Calculated properties

Crystal & Case & Functional & Remark & Result \\
\hline
bare monoclinic HfO2(001) & C atom (bonded to 2 H, C and Ga, and to Hf of the surface) of intact adsorbed GaEt3, coverage 0.95 per nm² & PBEsol ΔSCF on r²SCAN+rVV10 geometries & not checked against measurements; the surface is metastable, as it has a lower form & core-level C 1s binding-energy shift (relative to C bonded to 2 H, C and Ga in gaseous GaEt3) -0.24 eV \\
α-cristobalite SiO$_2$ (101) with silanol number α$_{OH}$ = 4.9 nm⁻² (single silanols) & C atom (in C9H17N2O3Ti; bonded to H, O and 2 C; one of 2 alike) of the adsorbed product of the step O-Ti(C5H5)(NMe2)2* + O3 → O-Ti(NMe2)2(C5H5O3)* (earlier: TiCp(NMe2)3 binds at O-H and loses NMe2 as HNMe2), coverage 0.61 per nm² & r²SCAN ΔSCF on r²SCAN+rVV10 geometries & not checked against measurements; the product may have lower forms & core-level C 1s binding-energy shift (relative to C bonded to H, 2 C and Ti in gaseous TiCp(NMe2)3) 2.23 eV; initial-state part of the C 1s shift (relative to C bonded to H, 2 C and Ti in gaseous TiCp(NMe2)3) 2.39 eV; final-state (screening) part of the C 1s shift (relative to C bonded to H, 2 C and Ti in gaseous TiCp(NMe2)3) -0.16 eV \\
hydroxylated α-Al2O3(0001), with 15.3 bridging OH per nm² & C atom (in a molecule with no bond to the surface; bonded to 3 H and C) of intact adsorbed BuPO3H2, coverage 0.73 per nm² & HSE06 ΔSCF on r²SCAN+rVV10 geometries & not checked against measurements & core-level C 1s binding-energy shift (relative to C bonded to 3 H and C in gaseous BuPO3H2) -0.80 eV \\